DFT results

formula	space group	case	functional	ΔE_sub [eV]
Hf2NbTi2C5	R-3m	V substituting for Ti, 1 in 8	PET-OMAD-S (machine-learned potential)	1.02
Mg6TiO8	#225	Na replacing Mg (NaMg), on 1 of 24 sublattice sites	HSE06	5.31